Computed values

According to r²SCAN+rVV10, InAsTe3 [Pnma] has a mean surface energy of the equilibrium shape of 0.21 J/m², a share of the equilibrium shape on its main form of face of 51 %, a flatness of the equilibrium shape of 2.19 and an elongation of the equilibrium shape of 1.271.

According to DFT-r2SCAN, La5PTe4 [I4/mmm, tetragonal] (face: (0 0 1)) has a mean surface energy of the equilibrium shape of 0.40 J/m², a share of the equilibrium shape on its main form of face of 59 %, a flatness of the equilibrium shape of 1.41, an elongation of the equilibrium shape of 1, a sphericity of the equilibrium shape of 0.80 and a formation energy of a 5 nm particle of -1.710 eV per atom.

At the DFT-r2SCAN level, Sc3AlSi2 [Cmcm, orthorhombic] shows a mean surface energy of the equilibrium shape of 1.307 J/m², a flatness of the equilibrium shape of 1.12, an elongation of the equilibrium shape of 1.1, a sphericity of the equilibrium shape of 0.89 and a formation energy of a 5 nm particle of -0.524 eV per atom.

According to r²SCAN+rVV10, Dy3Hg4Cd [P4/mmm, tetragonal] has a mean surface energy of the equilibrium shape of 1.09 J/m², a share of the equilibrium shape on its main form of face of 27 %, a flatness of the equilibrium shape of 1.055, an elongation of the equilibrium shape of 1, a sphericity of the equilibrium shape of 0.95 and a formation energy of a 5 nm particle of -0.293 eV per atom.

According to DFT-PBEsol, Ta5Ga2C3 [R-3m, rhombohedral] has a mean surface energy of the equilibrium shape of 2.47 J/m², a share of the equilibrium shape on its main form of face of 45.8 %, a flatness of the equilibrium shape of 1, an elongation of the equilibrium shape of 1.16, a sphericity of the equilibrium shape of 0.92 and a formation energy of a 5 nm particle of -0.351 eV per atom.

According to r²SCAN+rVV10, Heusler YAg2In has a mean surface energy of the equilibrium shape of 1.383 J/m², a flatness of the equilibrium shape of 1, an elongation of the equilibrium shape of 1, a sphericity of the equilibrium shape of 0.98 and a formation energy of a 5 nm particle of -0.200 eV per atom.

At the DFT-r2SCAN level, Ta4GaSi [I422] shows a mean surface energy of the equilibrium shape of 2.64 J/m², a flatness of the equilibrium shape of 1.13, an elongation of the equilibrium shape of 1, a sphericity of the equilibrium shape of 0.97 and a formation energy of a 5 nm particle of -0.117 eV per atom.

At the DFT-r2SCAN level, LiTl3O2 [P-1] (remark: with most of the surface rearranged) shows a mean surface energy of the equilibrium shape of 0.10 J/m², a share of the equilibrium shape on its main form of face of 23 %, a flatness of the equilibrium shape of 1.23, an elongation of the equilibrium shape of 1.667, a sphericity of the equilibrium shape of 0.84 and a formation energy of a 5 nm particle of -0.892 eV per atom.

According to r²SCAN+rVV10, Cu2HgSnSe4 [I-4, tetragonal] (face: (0 0 1)) has a mean surface energy of the equilibrium shape of 0.51 J/m², a share of the equilibrium shape on its main form of face of 39 %, a flatness of the equilibrium shape of 1, an elongation of the equilibrium shape of 1.05, a sphericity of the equilibrium shape of 0.96 and a formation energy of a 5 nm particle of -0.219 eV per atom.

At the r²SCAN+rVV10 level, Ca4Au3Bi [Pmm2, orthorhombic] shows a mean surface energy of the equilibrium shape of 0.69 J/m², a flatness of the equilibrium shape of 1.086, an elongation of the equilibrium shape of 1.08, a sphericity of the equilibrium shape of 0.90 and a formation energy of a 5 nm particle of -0.669 eV per atom.

At the r²SCAN+rVV10 level, NdOCl [P4/nmm] shows a mean surface energy of the equilibrium shape of 0.73 J/m², a share of the equilibrium shape on its main form of face of 47 %, a flatness of the equilibrium shape of 2.444, an elongation of the equilibrium shape of 1, a sphericity of the equilibrium shape of 0.82 and a formation energy of a 5 nm particle of -3.348 eV per atom.

At the r²SCAN+rVV10 level, LiScSb [P4/nmm] shows a mean surface energy of the equilibrium shape of 0.81 J/m², a flatness of the equilibrium shape of 1, an elongation of the equilibrium shape of 1.15 and a formation energy of a 5 nm particle of -0.723 eV per atom.

At the r²SCAN+U level, Cr8O21 [P-1] shows a mean surface energy of the equilibrium shape of 0.33 J/m².

At the DFT-r2SCAN level, ZrMnIr [Cmcm, orthorhombic] shows a mean surface energy of the equilibrium shape of 2.147 J/m², a share of the equilibrium shape on its main form of face of 22 %, a flatness of the equilibrium shape of 1, an elongation of the equilibrium shape of 1.04, a sphericity of the equilibrium shape of 0.97 and a formation energy of a 5 nm particle of -0.420 eV per atom.

According to DFT-r2SCAN, Sr2Au6Si3 [R-3c, rhombohedral] has a mean surface energy of the equilibrium shape of 0.67 J/m², a share of the equilibrium shape on its main form of face of 53 %, a flatness of the equilibrium shape of 1.023, an elongation of the equilibrium shape of 1, a sphericity of the equilibrium shape of 0.93 and a formation energy of a 5 nm particle of -0.362 eV per atom.

At the DFT-r2SCAN level, InSbO4 (indium antimonate) [P2/c, monoclinic] shows a mean surface energy of the equilibrium shape of 1.354 J/m², a share of the equilibrium shape on its main form of face of 36 %, a flatness of the equilibrium shape of 1.03, an elongation of the equilibrium shape of 1.49, a sphericity of the equilibrium shape of 0.92 and a formation energy of a 5 nm particle of -1.580 eV per atom.

According to r²SCAN+rVV10, half-Heusler MgPtSb [F-43m, cubic] has a mean surface energy of the equilibrium shape of 1.16 J/m², a share of the equilibrium shape on its main form of face of 43 %, a flatness of the equilibrium shape of 1, an elongation of the equilibrium shape of 1, a sphericity of the equilibrium shape of 0.95 and a formation energy of a 5 nm particle of -0.572 eV per atom.

At the r²SCAN+rVV10 level, MnNi4 [Cmmm] (face: (1 5 1)) shows a mean surface energy of the equilibrium shape of 2.67 J/m², a flatness of the equilibrium shape of 1.005, an elongation of the equilibrium shape of 1.01, a sphericity of the equilibrium shape of 0.95 and a formation energy of a 5 nm particle of 0.068 eV per atom.

According to r²SCAN+rVV10, SnGe2As3 [P-3m1, trigonal] (remark: with most of the surface rearranged) has a mean surface energy of the equilibrium shape of 0.443 J/m², a share of the equilibrium shape on its main form of face of 74 %, a flatness of the equilibrium shape of 1, an elongation of the equilibrium shape of 1.57, a sphericity of the equilibrium shape of 0.87 and a formation energy of a 5 nm particle of 0.140 eV per atom.

At the DFT-r2SCAN level, UZr2N3 [Pnma, orthorhombic] (face: (2 0 3)) shows a mean surface energy of the equilibrium shape of 1.506 J/m², a share of the equilibrium shape on its main form of face of 36 %, a flatness of the equilibrium shape of 1.03, an elongation of the equilibrium shape of 1.08, a sphericity of the equilibrium shape of 0.84 and a formation energy of a 5 nm particle of -1.625 eV per atom.

At the DFT-PBEsol level, V7Ga [I4/mmm] (face: (0 0 1)) shows a mean surface energy of the equilibrium shape of 2.57 J/m², a flatness of the equilibrium shape of 1.08, an elongation of the equilibrium shape of 1, a sphericity of the equilibrium shape of 0.97, a formation energy of a 5 nm particle of 0.191 eV per atom and a share of the equilibrium shape on {001} of 13 %.

According to DFT-r2SCAN, Fe3CoGa [R-3m, rhombohedral] has a mean surface energy of the equilibrium shape of 2.23 J/m², a flatness of the equilibrium shape of 1.01, an elongation of the equilibrium shape of 1, a sphericity of the equilibrium shape of 0.97 and a formation energy of a 5 nm particle of 0.069 eV per atom.

According to DFT-r2SCAN, ScNi [Pm-3m, cubic] has a mean surface energy of the equilibrium shape of 1.491 J/m², a flatness of the equilibrium shape of 1, an elongation of the equilibrium shape of 1, a sphericity of the equilibrium shape of 0.94 and a formation energy of a 5 nm particle of -0.280 eV per atom.

At the r²SCAN+rVV10 level, CaPb2 [I41/amd, tetragonal] shows a mean surface energy of the equilibrium shape of 0.62 J/m², a share of the equilibrium shape on its main form of face of 23 %, a flatness of the equilibrium shape of 1.252, an elongation of the equilibrium shape of 1, a sphericity of the equilibrium shape of 0.95 and a formation energy of a 5 nm particle of -0.320 eV per atom.